DFT results

Formula	Space group	Case	Method	Remark	Result
MgIn2S4	I41/amd	As substituting for S, 1 in 16	PBEsol	doubtful	net spin magnetic moment per cell 0.221 Bohr magnetons; maximum site-projected spin moment 0.057 Bohr magnetons
ordered KCl0.5Br0.5	R-3m	Se(Cl), 25% Se doping	revPBE+D3	-	net spin magnetic moment per cell 1 Bohr magnetons; maximum site-projected spin moment 0.897 Bohr magnetons
ordered Sc0.5Al0.5N	P4/mmm	neutral Vac(Al), periodic cell with 32 atoms	PBEsol	doubtful	net spin magnetic moment per cell 0.215 Bohr magnetons; maximum site-projected spin moment 0.020 Bohr magnetons
elpasolite cesium silver indium chloride	-	neutral Vac(Cs), periodic cell with 30 atoms	PBE	doubtful	net spin magnetic moment per cell 0.168 Bohr magnetons; maximum site-projected spin moment 0.057 Bohr magnetons
HfThSi2O8	I-4m2	N substituting for O (site 1 of 2), 1 in 24	PBEsol	-	net spin magnetic moment per cell 1 Bohr magnetons; maximum site-projected spin moment 0.437 Bohr magnetons
HfZrO4	Pmn21	Sc substituting for Zr, 1 in 4	r²SCANh	doubtful	net spin magnetic moment per cell 0.500 Bohr magnetons; maximum site-projected spin moment 0.083 Bohr magnetons
tetragonal barium titanate	P4mm	neutral Vac(Ti), periodic cell with 40 atoms	r²SCAN+D3(BJ)-ATM	-	net spin magnetic moment per cell 4 Bohr magnetons; maximum site-projected spin moment 0.610 Bohr magnetons
InGaAl2Se6	P1	Ti(Al) (site 1 of 2), 16.7% Ti doping	mBJ	-	net spin magnetic moment per cell 1 Bohr magnetons; maximum site-projected spin moment 0.814 Bohr magnetons
WOSe	P-6m2	Nb(W) (next to 6 O), 25% Nb doping	rev-vdW-DF2	doubtful	net spin magnetic moment per cell 0.433 Bohr magnetons; maximum site-projected spin moment 0.222 Bohr magnetons
In2GaAlP4	R3m	Hg(Al), on 1 of 4 sublattice sites	RPBE	doubtful	net spin magnetic moment per cell 0.298 Bohr magnetons; maximum site-projected spin moment 0.020 Bohr magnetons
NiTi2	Fm-3m	Ag substituting for Ni, 1 in 8	PBEsol	doubtful	net spin magnetic moment per cell 1.505 Bohr magnetons
ordered AlAs0.75P0.25	P-43m	Pb(Al), on 1 of 16 sublattice sites	PBE	-	net spin magnetic moment per cell 0.924 Bohr magnetons; maximum site-projected spin moment 0.099 Bohr magnetons
CrSiTe3 (chromium silicon telluride)	-	Fe(Cr) in a sheet, on 1 of 6 sublattice sites	r2SCAN	doubtful	net spin magnetic moment per cell 16 Bohr magnetons
Na2SeO3 (sodium selenite)	P321	neutral Vac(Na) (site 1 of 3), periodic cell with 36 atoms	PBEsol	-	net spin magnetic moment per cell 0.999 Bohr magnetons; maximum site-projected spin moment 0.044 Bohr magnetons
La2TiBiO6	R3	Zr(Ti), on 1 of 4 sublattice sites	RPBE	-	net spin magnetic moment per cell 4 Bohr magnetons; maximum site-projected spin moment 0.524 Bohr magnetons
Ge3N4 (germanium nitride)	I-43d	Sb(Ge), on 1 of 12 sublattice sites	PBE	doubtful	net spin magnetic moment per cell 0.453 Bohr magnetons; maximum site-projected spin moment 0.079 Bohr magnetons